First-principles data

| Compound | Method | Remark | Result |
|---|---|---|---|
| substitutional Mo on the B site (Mo_B) in freestanding monolayer h-BN | dielectric-dependent range-separated hybrid r2SCAN | - | stable defect charge q (E_F = midgap) 0.00 e; q_max (stable charge states) 1 e; minimum stable defect charge q_min -1 e |
| in-layer Cr interstitial defect in free-standing ML 2H-WSe2 | rev-vdW-DF2 | - | stable defect charge q (E_F = midgap) 0.00 e |
| O on Te's site beside a vacancy of Te across the layer in free-standing monolayer 2H-MoTe2 | HSE06 | a charge is only barely stable | stable defect charge q (E_F = midgap) 0.00 e; q_max (stable charge states) 1 e; minimum stable defect charge q_min -1 e |
| C_O in free-standing monolayer BiOCl | dielectric-dependent range-separated hybrid r2SCAN | a further charge may be stable | stable defect charge q (E_F = midgap) 2 e; q_max (stable charge states) 2 e; minimum stable defect charge q_min -2 e |
| bromine atom replacing selenium in a free-standing 1T-HfSe2 monolayer | rev-vdW-DF2 | - | stable defect charge q (E_F = midgap) 1 e |
| vanadium on Mo's site beside an adatom of H in free-standing monolayer 2H-MoS2 | dielectric-dependent range-separated hybrid r2SCAN | - | stable defect charge q (E_F = midgap) 0.00 e; q_max (stable charge states) 1 e; minimum stable defect charge q_min -1 e |
| Co substitutional at the Mo site of freestanding single-layer 2H-MoSe2 | HSE06 | a charge is only barely stable | stable defect charge q (E_F = midgap) 0.00 e; q_max (stable charge states) 1 e; minimum stable defect charge q_min -2 e |
| substrate-free 1L 2H-WS2 with one Ge adatom | r2SCAN+rVV10 | - | stable defect charge q (E_F = midgap) 0.00 e |
| Nb substitutional at the W site of freestanding single-layer 2H-WTe2 | rev-vdW-DF2 | - | stable defect charge q (E_F = midgap) -1 e |
| intralayer interstitial Ni_i in unsupported monolayer InSe | r2SCAN+rVV10 | - | stable defect charge q (E_F = midgap) 0.00 e |
| Janus 2H MoSSe monolayer (no substrate) with substitutional W_Mo | HSE06 | - | stable defect charge q (E_F = midgap) 0.00 e; only stable charge state 0.00 e |
| V_S–V_S (adjacent, same plane) in free-standing 1T-SnS2 monolayer | rev-vdW-DF2 | - | stable defect charge q (E_F = midgap) 1 e |